Calculated properties

| formula | space group | method | remark | result |
|---|---|---|---|---|
| cubic SrPd₂ (100) on tetragonal Cu₂HgSiTe₄ (001) | - | r2SCAN+rVV10 | - | shortest distance across 2.49 Å; interface dipole -1.99 eV |
| orthorhombic AlGaN₂ (100) [wurtzite (11-20)] on rock-salt KF (100) | - | r2SCAN+rVV10 | - | work of separation 1.17 J/m²; shortest distance across 2.00 Å; interface dipole 5.28 eV |
| tetragonal BaTiO₃ (100) on monoclinic Y₂Si₂O₇ (110) | - | r2SCAN+rVV10 | - | work of separation 1.36 J/m²; shortest distance across 2.02 Å |
| α2-Ti₃Al (101̄0) on hexagonal BeO (112̄0) | - | r2SCAN+rVV10 | this method failed a lab check: work of separation | work of separation 1.16 J/m² |
| junction between GaSb and In₀.₅Ga₀.₅As₀.₅₆₂₅Sb₀.₄₃₇₅, pseudomorphic on GaSb(001) | - | HSE06+SOC | - | electron barrier from the first layer into the second -0.587 eV; hole barrier from the first layer into the second 0.239 eV; theoretical first layer's gap 0.589 eV; theoretical second layer's gap 0.241 eV |
| hexagonal YCuO₂ (101̄0) contacted by orthorhombic PtSi (011) | - | r2SCAN+rVV10 with HSE06 band edges | this method failed a lab check: a barrier's change between two metals on one substrate | electron barrier 1.50 eV; hole barrier 2.43 eV |
| Fm-3m GdSb(100) on Pm-3m MgPd(100) | - | r2SCAN+rVV10 | - | work of separation 2.78 J/m²; shortest distance across 2.81 Å; contact potential -0.442 eV |
| X₁-La₂SiO₅ (010) contacted by orthorhombic Nb₂B₃ (010), lattice match 2 | - | r2SCAN+rVV10 with HSE06 band edges | this method failed a lab check: a barrier's change between two metals on one substrate | electron barrier 1.47 eV; hole barrier 4.77 eV |
| P31c Ge3N4(10-10) on F-43m InP(110) | - | r2SCAN+rVV10 with HSE06 band edges | - | valence offset (film less substrate) -1.52 eV; conduction offset (film less substrate) 0.918 eV |
| tetragonal Ba₄Sb₂O (101)/orthorhombic Si₂N₂O (100) junction, lattice match 2 | - | r2SCAN+rVV10 with HSE06 band edges | - | valence offset (film less substrate) 2.32 eV; conduction offset (film less substrate) -3.38 eV |
| Fe (110) on rutile-type GeO₂ (110) | - | r2SCAN+rVV10 with HSE06 band edges | - | electron barrier 0.806 eV |
| hexagonal Dy (0001) on C-type Dy₂O₃ (110) | - | r2SCAN+rVV10 | - | shortest distance across 2.15 Å; interface dipole 2.29 eV |
| Ti (0001) on YF₃ (111) | - | r2SCAN+rVV10 | - | spacing 1.55 Å |
| I4/mmm Mn2Au(001) on Pnma Ca2Si(100) | - | r2SCAN+rVV10 | - | shortest distance across 2.69 Å; interface dipole 2.43 eV |
| BN/Mo₀.₂₅W₀.₇₅Te₂ heterobilayer | - | r2SCAN+rVV10 with HSE06 band edges | this method failed a lab check: barrier for holes | hole barrier from the lower sheet into the upper 1.93 eV |
| tetragonal AlGaAs₂ (112) [zincblende (110)]/orthorhombic BiInO₃ (100) junction | - | r2SCAN+rVV10 with HSE06 band edges | - | valence offset (film less substrate) 1.56 eV; conduction offset (film less substrate) -0.525 eV |
| orthorhombic Sc₂Te₃ (001)/cubic antiperovskite Ca₃PN (110) junction | - | r2SCAN+rVV10 with HSE06 band edges | - | valence offset (film less substrate) 0.276 eV; conduction offset (film less substrate) -1.01 eV |
| ordered Hf₀.₅Ti₀.₅N | No. 166 | DFT-r2SCAN | - | mass that the first step takes up as Ni 11.5 % |
| rhombohedral Sb₂Te₃ (0001)/hexagonal CdSe (101̄0) junction, lattice match 3 | - | r2SCAN+rVV10 with HSE06 band edges | - | valence offset (film less substrate) 0.802 eV; conduction offset (film less substrate) -0.444 eV |
| MoSi2-type TaNi₂ (001) on tetragonal AgGaS₂ (110) | - | r2SCAN+rVV10 | - | shortest distance across 2.24 Å; interface dipole 0.591 eV |
| monoclinic TiS₃ (001) on cubic In₂O₃ (100) | - | r2SCAN+rVV10 | - | work of separation 0.351 J/m²; shortest distance across 1.58 Å; interface dipole -0.504 eV |
| Pnma BaCl2(100) on Fd-3m Si(111) | - | r2SCAN+rVV10 with HSE06 band edges | - | valence offset (film less substrate) -4.00 eV; conduction offset (film less substrate) 1.14 eV |
| Zn (0001) on β-gallia-type Ga₂O₃ (010) | - | r2SCAN+rVV10 with HSE06 band edges | - | electron barrier 1.12 eV |
| Fm-3m Ir2P(111) on P63mc InN(10-10) | - | r2SCAN+rVV10 | this method failed a lab check: work of separation | work of separation 2.40 J/m² |
| GaSe on TeO2 | - | HSE06 with r2SCAN's spin-orbit shift | - | theoretical lower sheet's gap 3.67 eV; theoretical upper sheet's gap 2.98 eV |
| TiAl (101) on BaO-terminated BaZrO₃ (001) | - | r2SCAN+rVV10 | - | spacing 2.69 Å |
| Sb₃Zr/amorphous HfO₂ interface | - | DFT-r2SCAN | a learned potential made the glass; this method failed a lab check: effective work function on HfO₂ | effective work function 4.28 eV |
| orthorhombic GdAlO₃ (110)/InSe (0001) (P6₃/mmc) junction | - | r2SCAN+rVV10 with HSE06 band edges | 4f levels left out | valence offset (film less substrate) -1.82 eV; conduction offset (film less substrate) 3.89 eV |
| cubic GeTe (111) on trigonal Se (101̄0) | - | r2SCAN+rVV10 | - | work of separation 0.335 J/m²; shortest distance across 2.97 Å; interface dipole 0.140 eV |
| trigonal BaMg₂P₂ (0001) on tetragonal Ba₄Sb₂O (001) | - | r2SCAN+rVV10 | - | work of separation 0.724 J/m²; shortest distance across 2.76 Å; interface dipole 0.177 eV |
| Im-3m Mo(110) on I-42d CuGaSe2(110), fit 2 | - | r2SCAN+rVV10 with HSE06 band edges | this method failed a lab check: a barrier's change between two metals on one substrate | electron barrier 0.148 eV; hole barrier 1.22 eV |
| CdZnTe₂ (110) with a Pt overlayer | - | DFT-r2SCAN | - | interface energy 0.398 J/m² |